First-principles data

monoclinic SnSi₂Te₆ (space group C2/c, No. 15) by r2SCAN+rVV10 -> closest Si–Te contact distance 2.50 angstrom, closest Sn–Te contact distance 2.99 angstrom
tetragonal RuBi₄I₂ (space group I4/m, No. 87) by r2SCAN+rVV10 -> closest Ru–Bi contact distance 2.77 angstrom, closest Bi–I contact distance 3.18 angstrom
U3O8 (space group Cmmm) by r2SCAN+U -> closest U–O contact distance 2.07 angstrom
orthorhombic KBi₂Cl₈ (space group Cmmm, No. 65) by r2SCAN+rVV10 -> minimum Cl–Cl interatomic distance 2.59 angstrom, closest Bi–Cl contact distance 2.72 angstrom, closest K–Cl contact distance 3.32 angstrom
rhombohedral Ag₂ZnSnCl₆ (space group R3, No. 146) by r2SCAN -> closest Zn–Cl contact distance 2.42 angstrom, closest Ag–Cl contact distance 2.65 angstrom, closest Sn–Cl contact distance 2.76 angstrom
triclinic Cr₃Rh₃S₈ (space group P1̄, No. 2) by r2SCAN -> closest Cr–S contact distance 2.34 angstrom, closest Rh–S contact distance 2.34 angstrom
tetragonal FePd₂Pt (space group P4/mmm, No. 123) by r2SCAN -> closest Fe–Pd contact distance 2.64 angstrom, minimum Pt–Pt interatomic distance 2.73 angstrom
orthorhombic CsCuCdS₂ (space group Cmme, No. 67) by r2SCAN+rVV10 -> closest Cu–S contact distance 2.14 angstrom, closest Cd–S contact distance 2.58 angstrom, closest Cs–S contact distance 3.51 angstrom
monoclinic Cs₄Np₃Si₄O₁₇ (space group C2/m, No. 12) by r2SCAN+U -> closest Si–O contact distance 1.62 angstrom, closest Np–O contact distance 2.00 angstrom, closest Cs–O contact distance 3.00 angstrom
rhombohedral Rb₂U₃RuO₁₂ (space group R3̄m, No. 166) by r2SCAN -> closest Ru–O contact distance 1.97 angstrom, closest U–O contact distance 2.00 angstrom, closest Rb–O contact distance 3.37 angstrom
C12H24MnN6O8 (space group P-1) by r2SCAN+rVV10 -> closest H–O contact distance 0.98 angstrom, closest N–H contact distance 1.02 angstrom, closest H–C contact distance 1.08 angstrom, closest C–O contact distance 1.25 angstrom, closest N–C contact distance 1.32 angstrom, closest Mn–O contact distance 2.13 angstrom
tetragonal BaSbSe₂F (space group P4/nmm, No. 129) by r2SCAN+rVV10 -> closest Sb–Se contact distance 2.52 angstrom, closest Ba–F contact distance 2.62 angstrom
hexagonal Mg₃Pd₂Ag₃ (space group P6̄2m, No. 189) by r2SCAN -> closest Mg–Pd contact distance 2.67 angstrom, minimum Ag–Ag interatomic distance 2.88 angstrom
monoclinic C₄₀H₂₆Br₂ (space group C2, No. 5) by r2SCAN+rVV10 -> closest C–H contact distance 1.08 angstrom, minimum C–C interatomic distance 1.36 angstrom, closest C–Br contact distance 1.90 angstrom
rhombohedral Ba₂Au₆ZnAl (space group R3̄m, No. 166) by r2SCAN -> closest Au–Al contact distance 2.51 angstrom, closest Au–Zn contact distance 2.59 angstrom, closest Ba–Au contact distance 3.49 angstrom
orthorhombic WFe₅Ir₆ (space group Immm, No. 71) by r2SCAN -> closest Fe–Ir contact distance 2.59 angstrom, closest W–Ir contact distance 2.67 angstrom